Calculated properties

Ca2SnGe5Se8 (Cmmm); r2SCAN with spin-orbit coupling; inversion energy by r2SCAN (negative if inverted): -0.58 eV
Sr2TiF6 (Cmcm); r2SCAN+U; volume: 14.5 Å³/atom
CdMnGeO4 (Imma); r2SCAN+U+rVV10; volume: 12.0 Å³/atom
La3ZrN4 (lanthanum zirconium nitride) (No. 217); DFT (r2SCAN); formation energy: -1.61 eV/atom